Calculated properties

We ran RPBE on Cu(111) at −1% strain, 150 °C, 10000 Pa (remark: counted from water less hydrogen) and found that its energy of O(ads) is 1.10 eV. We ran RPBE on +2% strained Ir(111) at 100 Pa and 300 °C (remark: counted from water less hydrogen) and found that its energy of O(ads) is 0.80 eV.